DFT results

compound & space group & case & functional & remark & mean electron mass [electron masses] & measured \\
\hline
Sr$_2$TiPbO$_6$ & Amm2, No. 38 & at 12 GPa & PBE & - & 0.41 & - \\
GaAlN$_2$ & P3m1, No. 156 & - & r²SCAN & - & 0.27 & - \\
In$_3$GaP$_4$ & Cm, No. 8 & (001)-plane biaxial strain: -1.5% & PBE & - & 0.07 & - \\
GaAlO$_3$ & R32, No. 155 & cell parameters taken from InAlO$_3$ & LDA & - & 0.25 & - \\
LiBiSeTe & Pmn2$_1$, No. 31 & +2% uniaxial deformation along [001] & PBEsol & - & 0.29 & - \\
HfZrO$_4$ & Pmmn, No. 59 & (001)-plane biaxial strain: -0.75% & r²SCAN & - & 1.03 & - \\
NaAlMo$_2$O$_8$ & P2, No. 3 & - & PBE & doubtful & 4.17 & - \\
TaNb$_2$AsO$_{10}$ & Pm, No. 6 & -3% uniaxial deformation along [010] & r²SCAN & - & 0.77 & - \\
Rb$_2$TaNbO$_6$ & P4/mmm, No. 123 & - & r²SCAN & doubtful & 0.44 & - \\
Na$_2$TaNbO$_6$ & P4/mmm, No. 123 & shear strain of +3.38% between the [001] and [100] directions & PBEsol & doubtful & 0.40 & - \\
Li$_2$AgAlN$_2$ & Pmn2$_1$, No. 31 & - & WC & - & 0.31 & - \\
Sn$_2$GeSe$_6$ & P-31m, No. 162 & - & TASK & - & 0.38 & - \\
Li$_2$GeS$_3$ & Cc, No. 9 & shear strain of +2.25% between the [001] and [010] directions & PBE+D3(BJ) & doubtful & 0.63 & - \\
AsTaO4 & Cmmm & at 1.5 GPa & GLLB-SC & - & 0.47 & - \\
LiAgTaNbO$_6$ & R3, No. 146 & - & PW91 & - & 1.40 & - \\
Ta$_2$O$_5$ & Cmmm, No. 65 & +1% biaxial strain in (100), no Poisson relaxation & PBE & doubtful & 0.43 & - \\
Ba$_2$ZrSnO$_6$ & P4/mmm, No. 123 & - & WC & - & 0.38 & - \\
AlSb & F-43m, No. 216 & +0.5% uniaxial deformation along [111] & PBE+D3 & doubtful: the k-points may have missed a band edge, or a crossing of bands & 0.35 & unstrained AlSb (F-43m): electron mass = 0.39 m_e (300 K) \\
SnPb3O4 & I4mm & +2.4% biaxial strain in the (001) plane, other dimensions held & rev-vdW-DF2 & - & 0.35 & - \\
Y$_3$Sc$_2$InN$_6$ & Cm, No. 8 & (010)-plane biaxial strain: -2.25% & PBEsol & - & 0.34 & - \\
Zr3TiO8 & I-42m & - & PBE & doubtful & 2.72 & - \\
Hf4SSe7 & Cm & -2.4% biaxial strain in the (100) plane & LAK & doubtful & 0.40 & - \\
Cu$_2$GaAlO$_4$ & P-3m1, No. 164 & - & PBEsol+U & - & 0.48 & - \\
GeSb$_2$Se$_2$Te$_2$ & - & nanosheet, under an in-plane biaxial strain of +1.2% & rev-vdW-DF2 & - & 0.10 & - \\
Mg$_4$CdS$_5$ & R3m, No. 160 & - & PBE+D3(BJ) & - & 0.24 & - \\
Mg$_5$ZnO$_6$ & P-6m2, No. 187 & - & r²SCAN+D4 & - & 0.38 & - \\
Li$_2$TaNbO$_6$ & R3, No. 146 & - & PBE & doubtful & 2.53 & - \\
MgSn$_5$O$_6$ & Cm, No. 8 & - & LDA & - & 0.33 & - \\
Zn3Sc2O6 & R3m & - & PBE & - & 0.34 & - \\
KNaNb$_2$O$_6$ & R3m, No. 160 & - & PBE & doubtful & 0.85 & - \\
CrF2 & P21/c & +2.25% uniaxial strain along [100] & PBE & - & 2.58 & - \\
Cu$_4$ScGa$_3$O$_8$ & P-3m1, No. 164 & - & PBEsol+U & - & 0.46 & - \\